{"compound": "SnGe13", "space_group": "P1", "system": "Ge_i^{0}, Sn-rich environment, 28 atoms per supercell", "method": "r2SCAN meta-GGA", "formation energy [eV]": 3.96}
{"compound": "MgCd5S6", "space_group": "R3", "system": "F_i^{0}, 24-atom cell, chemical potentials of the pure elements", "method": "SevenNet-l3i5 (machine-learned potential)", "formation energy [eV]": -2.38}
{"compound": "CuI3", "space_group": "P-1", "system": "neutral I vacancy (site 2 of 3), 32-atom cell, Cu-rich", "method": "DFT (PBEsol)", "formation energy [eV]": 0.33}
{"compound": "silicon carbide", "space_group": "Amm2", "system": "Si_C^{0} (next to 1 C), C-rich environment, 48 atoms per supercell", "method": "DFT (PBEsol)", "remark": "doubtful: the cell isn't fully relaxed", "formation energy [eV]": 0.54}
{"compound": "Ni4AuGa3", "space_group": "P4/mmm", "system": "Au_Ga^{0} (site 1 of 3), 32-atom cell, chemical potentials of the pure elements", "method": "r2SCAN meta-GGA", "formation energy [eV]": 1.01}
{"compound": "Sc2TiVO6", "space_group": "R3", "system": "Va_V^{0}, 40-atom cell, chemical potentials of the pure elements", "method": "r2SCAN+D3(BJ)-ATM", "remark": "not the ground state", "formation energy [eV]": 2.42}
{"compound": "MgTiRh4Zn2", "space_group": "P4/mmm", "system": "Rh_Mg^{0}, 32-atom cell, chemical potentials of the pure elements", "method": "r2SCAN meta-GGA", "formation energy [eV]": 1.81}
{"compound": "Sc4Rh2CoPd", "space_group": "R-3m", "system": "Co_Pd^{0}, 32-atom cell, chemical potentials of the pure elements", "method": "MACE-MPA-0 (machine-learned potential)", "formation energy [eV]": 1.15}
{"compound": "Mg2Au", "space_group": "Pnma", "system": "Au_Mg^{0} (site 2 of 2), Au-rich environment, 24 atoms per supercell", "method": "r2SCAN meta-GGA", "formation energy [eV]": -0.85}
{"compound": "Mg4IrPtSi2", "space_group": "P-6m2", "system": "Va_Pt^{0}, 32-atom cell, chemical potentials of the pure elements", "method": "vdW-DF2", "remark": "doubtful: it includes the strain energy of another functional's geometry", "formation energy [eV]": 3.56}
{"compound": "CsRb3Cu2As2", "space_group": "Pm", "system": "As_Cu^{0}, 32-atom cell, chemical potentials of the pure elements", "method": "DFT (PBEsol)", "formation energy [eV]": 0.04}
{"compound": "ZrTiCSe", "space_group": "P-6m2", "system": "N_i^{0}, 32-atom cell, chemical potentials of the pure elements", "method": "HSE06 hybrid DFT", "remark": "doubtful: it includes the strain energy of another functional's geometry", "formation energy [eV]": 1.66}
{"compound": "PdSnS4", "space_group": "C2/m", "system": "S_i^{0}, 36-atom cell, chemical potentials of the pure elements", "method": "optB88-vdW", "remark": "doubtful: it includes the strain energy of another functional's geometry", "formation energy [eV]": 1.86}
{"compound": "Au3Cu5Sn8", "space_group": "P-3m1", "system": "neutral Au-on-Sn antisite (site 4 of 4), 48-atom cell, from the pure elements", "method": "DFT (PBEsol)", "formation energy [eV]": 0.42}
{"compound": "CoCuAl4", "space_group": "P3m1", "system": "neutral Co vacancy, 24-atom cell, from the pure elements", "method": "HSE06 hybrid DFT", "remark": "doubtful: it includes the strain energy of another functional's geometry", "formation energy [eV]": 1.62}
{"compound": "CaTiP2O8", "space_group": "C2/m", "system": "Va_P^{0}, 36-atom cell, chemical potentials of the pure elements", "method": "PET-OMat-S (machine-learned potential)", "formation energy [eV]": 10.32}